compound; symmetry; theory; result; experiment
Ru2IrO7; Pnna; r2SCAN+rVV10; "density 8.04 g/cm^3; decomposition energy (negative if stable) 56 meV atom⁻¹; cohesive energy (E_coh) 5.09 eV atom⁻¹; DOS at the Fermi level 0.13 per eV per atom"; -
monoclinic Y2FeS5; P21; r2SCAN+rVV10; "density 4.25 g/cm^3; decomposition energy (negative if stable) 163 meV atom⁻¹; cohesive energy (E_coh) 5.19 eV atom⁻¹; DOS at the Fermi level 0.08 per eV per atom"; -
Y2RuO6; C2; r2SCAN meta-GGA; "density 5.36 g/cm^3; decomposition energy (negative if stable) 63 meV atom⁻¹; cohesive energy (E_coh) 6.08 eV atom⁻¹; DOS at the Fermi level 0.13 per eV per atom"; -
monoclinic HfO(NO3)2; C2/c; r2SCAN+rVV10; "density 4.46 g/cm^3; decomposition energy (negative if stable) 44 meV atom⁻¹; cohesive energy (E_coh) 4.91 eV atom⁻¹"; -
monoclinic RhVS4; P21/c; r2SCAN+rVV10; "density 4.47 g/cm^3; decomposition energy (negative if stable) 114 meV atom⁻¹; cohesive energy (E_coh) 4.57 eV atom⁻¹; DOS at the Fermi level 0.15 per eV per atom"; -
orthorhombic HgNb2O6; Pbcn; r2SCAN+rVV10; "density 7.04 g/cm^3; decomposition energy (negative if stable) 6 meV atom⁻¹; cohesive energy (E_coh) 5.87 eV atom⁻¹"; -
monoclinic CaBi2ZrS6; P21/m; r2SCAN meta-GGA; "density 5.38 g/cm^3; decomposition energy (negative if stable) 90 meV atom⁻¹; cohesive energy (E_coh) 4.16 eV atom⁻¹"; -
monoclinic Ba4CuInBi4; Pm; r2SCAN meta-GGA; "density 6.72 g/cm^3; decomposition energy (negative if stable) 42 meV atom⁻¹; cohesive energy (E_coh) 3.23 eV atom⁻¹; DOS at the Fermi level 0.03 per eV per atom"; -
orthorhombic MgAl2TiO6; Pna21; r2SCAN meta-GGA; "density 3.79 g/cm^3; decomposition energy (negative if stable) 27 meV atom⁻¹; cohesive energy (E_coh) 6.31 eV atom⁻¹"; -
Nb3N2; P63/mmc; r2SCAN meta-GGA; "density 8.21 g/cm^3; decomposition energy (negative if stable) 161 meV atom⁻¹; cohesive energy (E_coh) 6.78 eV atom⁻¹; DOS at the Fermi level 0.56 per eV per atom"; -
tetragonal MnCu4C2S2; P-42m; r2SCAN+rVV10; "density 5.10 g/cm^3; decomposition energy (negative if stable) 315 meV atom⁻¹; cohesive energy (E_coh) 4.62 eV atom⁻¹; DOS at the Fermi level 0.37 per eV per atom"; -
hexagonal Gd2O3; P-3m1; r2SCAN meta-GGA; "density 8.48 g/cm^3; cohesive energy (E_coh) 7.00 eV atom⁻¹"; Gd2O3 (Ia-3): density 7630 kg/m³